compound & space group & system & method & remark & theoretical smallest direct gap [eV] \\
\hline
BaScCuTe3 & Cmcm, orthorhombic & - & PBEsol & doubtful: the gap is so narrow that the bands may be crossed or inverted & 0.412 \\
ScTaO4 & C2/c, monoclinic & - & HSE06 & - & 5.514 \\
ZnCd2Al3Bi3S3 & Cm, monoclinic & - & HSE12 & - & 0.319 \\
ordered RbCl0.2I0.8 & Immm, orthorhombic & - & HSE06 & - & 4.817 \\
GaAlS2Se & Cm, monoclinic & (100) biaxial strain, ε∥ = +1%, ε⊥ = 0 & r²SCAN+D3(BJ)-ATM & - & 2.490 \\
Li2KInCl6 & R-3, rhombohedral & - & DD-r²SCANH & - & 7.685 \\
Sr2Sc2O5 & P4/mmm, tetragonal & - & HSE06 & - & 3.489 \\
Ag2Ga2STe3 & C2 & at 3 GPa & r2SCAN & - & 1.205 \\
Cs2AgCl7 & I4/mmm, tetragonal & uniaxial strain ∥ [001]: +1.6% & DD-RSH-CAM & - & 2.554 \\
Zn2HfSiO6 & R3, rhombohedral & - & HSE06 & - & 5.378 \\
MgZn2S2Te & Imm2, orthorhombic & uniaxial strain ∥ [100]: -0.8% & HSE06 & - & 2.232 \\
Sc2ZnO4 & R3m & - & RS-DDH & - & 5.364 \\
ordered Mg0.5Zn0.5Se0.25Te0.75 & Cm, monoclinic & - & r2SCAN & - & 1.841 \\
KGaGe & P63/mmc & on the lattice of KGaSi & HSE06 & - & 1.033 \\
Na2Ga2TeSe3 & C2 & - & HSE06 & - & 2.678 \\
SrLa2SnO6 & R3 & - & DD-r²SCANH & - & 6.561 \\